First-principles data

Formula & Symmetry & System & Method & Remark & Result \\
\hline
triclinic SbI$_{3}$ClF$_{7}$ & P1, #1 & - & PBE+D3(BJ) & doubtful & hole mass (harmonic mean over directions) 4.456 m_e \\
monoclinic BiSb$_{3}$Se$_{4}$Te$_{2}$ & Pm, #6 & free-standing 2D crystal, 2L & r2SCAN+D3(BJ) & - & hole mass (harmonic mean over directions) 0.948 m_e \\
M-yttrium tantalate & C2/c, #15 & - & r2SCAN+D3(BJ)-ATM & - & hole mass (harmonic mean over directions) 1.866 m_e \\
orthorhombic Al$_{2}$Ga$_{2}$P$_{3}$As & Amm2, #38 & - & DFT-PBE & - & hole mass (harmonic mean over directions) 0.226 m_e \\
orthorhombic Sb$_{2}$Se$_{3}$ (antimony selenide) & Pnma, #62 & free-standing 2D crystal, 2L & PBE+D3(BJ) & - & hole mass (harmonic mean over directions) 0.800 m_e \\
orthorhombic ordered In$_{0.5}$Ga$_{0.5}$N & Pmc2$_{1}$, #26 & - & DFT (LDA) & - & hole mass (harmonic mean over directions) 0.228 m_e \\
monoclinic La$_{2}$TaSbO$_{8}$ & Cm, #8 & - & DFT-PBEsol & doubtful & hole mass (harmonic mean over directions) 2.415 m_e \\
rhombohedral Hf$_{5}$GeN$_{8}$ & R$\bar{3}$m, #166 & - & vdW-DF-C09 & - & hole mass (harmonic mean over directions) 0.604 m_e \\
rhombohedral indium gallium sulfide (InGaS$_{3}$) & R3c, #161 & - & DFT-PBEsol & - & hole mass (harmonic mean over directions) 0.610 m_e; shear modulus (Hill average) 27.15 GPa; Young's modulus (Hill average) 73.75 GPa; elastic constant C11 141.1 GPa; elastic constant C12 80.81 GPa \\
ZrGeTe4 & Cmc21 & sheet, 2 layers & PBE+D3(BJ) & - & hole mass (harmonic mean over directions) 0.245 m_e \\
Sb2OS2 & C2/m & - & r2SCAN+D3(BJ) & - & hole mass (harmonic mean over directions) 1.413 m_e \\
monoclinic InGa$_{2}$Se$_{2}$S & Cm, #8 & free-standing 2D crystal, 2L & DFT-PBE & - & hole mass (harmonic mean over directions) 3.999 m_e \\
BN & Fmm2 & sheet, 1 layer & DFT (LDA) & - & hole mass (harmonic mean over directions) 0.627 m_e \\
monoclinic Ga$_{2}$Al$_{3}$P$_{2}$As$_{3}$ & Cm, #8 & - & DFT-PBE & - & hole mass (harmonic mean over directions) 0.216 m_e \\
cubic copper silver bromide (Cu$_{3}$AgBr$_{4}$) & P$\bar{4}$3m, #215 & - & AM05 & - & hole mass (harmonic mean over directions) 0.616 m_e; shear modulus (Hill average) 4.84 GPa; Young's modulus (Hill average) 13.99 GPa; highest zone-centre vibration of the computed cell 167.5 cm⁻¹; energy of mixing from AgBr and CuBr in the F-43m structure 9.034 meV/atom; Poisson's ratio (Hill average) 0.445 \\
Ca3AsPO8 & R3m & - & DFT-PBEsol & doubtful & hole mass (harmonic mean over directions) 2.304 m_e \\
rhombohedral zinc hafnium oxide (ZnHfO$_{3}$) & R3c, #161 & - & DFT-PBEsol & - & hole mass (harmonic mean over directions) 2.685 m_e; shear modulus (Hill average) 79.30 GPa; Young's modulus (Hill average) 208.7 GPa; elastic constant C11 314.9 GPa; elastic constant C12 154.6 GPa; elastic constant C13 129.3 GPa \\
Sc3Al2InN6 & Cm & - & mBJ & - & hole mass (harmonic mean over directions) 0.788 m_e \\
rhombohedral magnesium mercury zinc telluride (Mg$_{2}$HgZnTe$_{4}$) & R3m, #160 & - & RPBE & - & hole mass (harmonic mean over directions) 0.236 m_e \\
Cd3Br4Cl2 & P-1 & - & PBEsol+D3 & doubtful & hole mass (harmonic mean over directions) 1.183 m_e \\
Mg3CdZn4O8 & R-3m & - & mBJ & doubtful & hole mass (harmonic mean over directions) 0.832 m_e \\
Ge4SOSeTe & Pm & - & r2SCAN+rVV10 & - & hole mass (harmonic mean over directions) 0.424 m_e \\
tetragonal barium tetrafluorostannate & - & free-standing 2D crystal, 2L & PBEsol+D3 & doubtful & hole mass (harmonic mean over directions) 2.442 m_e \\
monoclinic lutetium tantalum niobium oxide (Lu$_{2}$TaNbO$_{8}$) & P2, #3 & - & DFT (r2SCAN) & - & hole mass (harmonic mean over directions) 1.775 m_e \\
4H-cadmium iodide & - & free-standing 2D crystal, 3L & PBE+D3(BJ) & - & hole mass (harmonic mean over directions) 0.612 m_e \\
orthorhombic In$_{2}$Al$_{3}$PAs$_{4}$ & Imm2, #44 & - & DFT-PBE & - & hole mass (harmonic mean over directions) 0.186 m_e \\
CdZn4S5 & I-4m2 & - & DFT-PBE & - & hole mass (harmonic mean over directions) 0.359 m_e; shear modulus (Hill average) 28.40 GPa; Young's modulus (Hill average) 74.55 GPa; elastic constant C11 111.8 GPa; elastic constant C12 30.64 GPa \\
rhombohedral magnesium cadmium titanium oxide (MgCdTi$_{2}$O$_{6}$) & R3, #146 & - & DFT-PBEsol & - & hole mass (harmonic mean over directions) 1.933 m_e; highest zone-centre vibration of the computed cell 775.6 cm⁻¹; energy of mixing from CdTiO3 and MgTiO3 in the R3c structure 11.59 meV/atom \\
hexagonal ordered In$_{0.5}$Ga$_{0.5}$Te & P6$_{3}$mc, #186 & free-standing 2D crystal, 3L & PBE+D3(BJ) & - & hole mass (harmonic mean over directions) 0.904 m_e \\
Al5InP6 & Cm & - & DFT (r2SCAN) & - & hole mass (harmonic mean over directions) 0.345 m_e \\
tetradymite-type Sb$_{2}$SeTe$_{2}$ & R$\bar{3}$m, #166 & free-standing 2D crystal, 1L & PBE+D3(BJ) & doubtful & hole mass (harmonic mean over directions) 0.225 m_e \\
tetragonal Cs$_{2}$Pb$_{2}$Br$_{5}$Cl & I4/mmm, #139 & - & DFT-PBEsol & - & hole mass (harmonic mean over directions) 0.141 m_e \\